First-principles data

## cubic ZnGa<sub>2</sub>O<sub>4</sub>(110) on monoclinic Pb<sub>2</sub>O<sub>3</sub>(10-1)
r2SCAN+rVV10 results
ideal work of separation: 1.65 J m-2
closest atomic contact across the interface: 1.85 Å
interface dipole potential: 1.23 eV

## cubic CuAu<sub>3</sub>(100) on hexagonal YSi<sub>2</sub>(10-10)
r2SCAN+rVV10 results
ideal work of separation: 3.40 J m-2
closest atomic contact across the interface: 2.40 Å
ΔΦ (CuAu<sub>3</sub> relative to YSi<sub>2</sub>): 0.468 eV

## monoclinic LuNbO<sub>4</sub>(110) on rhombohedral Ba<sub>3</sub>As<sub>2</sub>O<sub>8</sub>(01-12)
r2SCAN+rVV10 results
ideal work of separation: 1.41 J m-2
closest atomic contact across the interface: 2.15 Å
interface dipole potential: 0.340 eV

## hexagonal BN(0001) on cubic BaSnO<sub>3</sub>(100)
r2SCAN+rVV10 results
ideal work of separation: 0.654 J m-2
closest atomic contact across the interface: 1.54 Å
interface dipole potential: -0.262 eV

## orthorhombic CaAg(010) on trigonal SrMg<sub>2</sub>Bi<sub>2</sub>(0001)
r2SCAN+rVV10 results
remark: this method failed a lab check: work of separation
ideal work of separation: 1.05 J m-2

## cubic BaS(100) on tetragonal Ca<sub>4</sub>P<sub>2</sub>O(001)
r2SCAN+rVV10 results
ideal work of separation: 1.24 J m-2
closest atomic contact across the interface: 2.79 Å
interface dipole potential: -0.391 eV

## tetragonal Ga<sub>2</sub>AsP(100) [zincblende (110)] on monoclinic Al<sub>2</sub>O<sub>3</sub>(100)
r2SCAN+rVV10 results
ideal work of separation: 0.313 J m-2
closest atomic contact across the interface: 2.08 Å
interface dipole potential: 0.247 eV

## tetragonal MgGeP<sub>2</sub>(101) on tetragonal CuInSe<sub>2</sub>(110)
r2SCAN+rVV10 results
ideal work of separation: 0.809 J m-2
closest atomic contact across the interface: 2.16 Å
interface dipole potential: -0.591 eV

## cubic VIr<sub>3</sub>(110) on cubic RhSi(110)
r2SCAN+rVV10 results
ideal work of separation: 4.70 J m-2
closest atomic contact across the interface: 2.39 Å
ΔΦ (VIr<sub>3</sub> relative to RhSi): -0.406 eV

## trigonal Ag<sub>2</sub>F(01-11) on tetragonal ZrSiS(001)
r2SCAN+rVV10 results
ideal work of separation: 0.996 J m-2
closest atomic contact across the interface: 2.08 Å
ΔΦ (Ag<sub>2</sub>F relative to ZrSiS): -0.104 eV

## monoclinic XeF<sub>4</sub>(10-2) on tetragonal CuInS<sub>2</sub>(110)
r2SCAN+rVV10 results
ideal work of separation: 2.41 J m-2
closest atomic contact across the interface: 1.88 Å
interface dipole potential: 1.93 eV

## Cmcm YGe3(010) on Fm-3m Au(110), fit 3
r2SCAN+rVV10 results
ideal work of separation: 3.03 J m-2
closest atomic contact across the interface: 2.63 Å
ΔΦ (YGe<sub>3</sub> relative to Au): -2.47 eV

## hexagonal VP(10-10) on tetragonal ZnSnSb<sub>2</sub>(100)
r2SCAN+rVV10 results
remark: this method failed a lab check: work of separation
ideal work of separation: 0.974 J m-2

## cubic PbTe(100) on tetragonal ZrO<sub>2</sub>(001)
r2SCAN+rVV10 results
ideal work of separation: 0.379 J m-2
closest atomic contact across the interface: 2.75 Å
interface dipole potential: -0.321 eV

## In(101) on SrO-ended SrTiO3(001) (cubic perovskite structure)
r2SCAN+rVV10 results
remark: this method failed a lab check: a work of adhesion's change between two substrates
ideal work of separation: 0.650 J m-2
interfacial work of adhesion (bounded above by 2γ of the metal): 0.652 J m-2
Young contact angle θ<sub>Y</sub>: 74.8 deg

## R-3m Bi2Te2S(0001) on Immm RbO(011)
r2SCAN+rVV10 results
ideal work of separation: 0.404 J m-2
closest atomic contact across the interface: 3.68 Å
interface dipole potential: 2.82 eV